Calculated properties

Q: What does r²SCAN give for the v_Te× defect (5-fold site) in orthorhombic lanthanum telluride La4Te7 (space group No. 35) (supercell size: 33 atoms)?
A: The density of states N(E) averaged over approximately EF ± 0.4 eV is 0.275 states/eV per atom.

Q: What does GAM give for LiAg2ScBi2 (space group C2/m) (remark: doubtful: the average over energy may be far from the value at the Fermi level itself, and can even change the other way)?
A: The density of states N(E) averaged over approximately EF ± 0.4 eV is 0.361 states/eV per atom.